{"formula": "a-InGaZnO4 (cooling rate 3 K/ps)", "case": "O atom (bonded to 2 Ga and 2 Zn; 3.24 Å from the defect) at interstitial H (charge -1; as a hydroxyl; nearest metals Ga at 2.6 Å, Ga at 2.6 Å, Zn at 3.1 Å, Zn at 3.1 Å and Zn at 3.2 Å)", "xc": "HSE06 on r2SCAN geometries", "remark": "such values missed their lab check; a learned potential made the glass; metals trap two of the electrons, and in HSE06 such forms are almost never as stable as charge +1; includes a lasting rearrangement of the glass", "quadrupole coupling C_Q of ¹⁷O [MHz]": -3.36}